First-principles data

AuTaWTe₄I in C2/m, without spin polarization
functional: r2SCAN+rVV10
average volume per atom: 28.2 Å3/atom

MnPd₇Be₈ in Pm3̄m
functional: r²SCAN
site magnetic moment (max.): 3.41 Bohr magnetons
spontaneous magnetization: 0.00 T
spin polarization ratio at the Fermi energy (absolute value): 0.00 %
ferromagnetic stabilization energy relative to the lowest competing magnetic order: -196 meV per magnetic atom